DFT results

At the HSE06 level, SnCa₂Ba₄GeTe₈ [C2/m, no. 12] shows an enthalpy of mixing ΔH_mix from the P2/m end members Ba₂CaSnTe₄ and Ba₂CaGeTe₄ of 2.406 meV/atom.